First-principles data

formula	symmetry	system	method	remark	result	measured
tetragonal PbTiO₃	-	biaxial ε∥ = +1%, (001) plane	r²SCAN	-	εs 50.4	unstrained PbTiO3 (perovskite, P4mm): static permittivity = 200 (approximate value)
ordered Zn₀.₇₅Cd₀.₂₅Br₂	-	two-dimensional structure, at the lattice parameters of Zn₃CoBr₈	GGA-PBEsol	-	E_vac − E_CBM 3.40 eV	-
ordered Zr₀.₆Ti₀.₄O₂	C2/m	-	LDA	doubtful: it includes the strain energy of another functional's geometry	enthalpy of formation -3.67 eV per atom	-
MoVS3Te	P3m1	+2.4% biaxial strain in the (0001) plane, other dimensions held	LDA	-	highest spin moment of any atom 0.317 μB	-
ordered W₀.₅Mo₀.₅S₁.₂₅Se₀.₇₅	Cm	-	LDA	-	hole eff. mass (directional harmonic avg.) 0.772 m_0	-
α-MgH₂	P4₂/mnm	-	PBE+D4	-	electron effective mass 0.49 m_0	-
TiMoN₂	P3̄m1	-	PET-OMAD-S (machine-learned potential)	-	enthalpy of formation -1.16 eV per atom	-
InBN2	R3m	-	GGA-PBE	-	electron effective mass 0.15 m_0	-
Ba₂NbSnO₆	P4/mmm	under an applied pressure of 10 GPa	GGA-PBE	-	volume 13.7 A^3/atom	-
ordered Sc₀.₆Ga₀.₄N	C2/m	biaxial ε∥ = -1.5%, (001) plane	WC	doubtful	electron effective mass 0.41 m_0	-
TlFeVF₆	Imma	-	PBE+U	-	enthalpy of formation -2.78 eV per atom	-
ZrSiC2	P3m1	on the lattice of TaSiC2	GGA-PBE	-	calculated band gap Eg 0.49 eV	-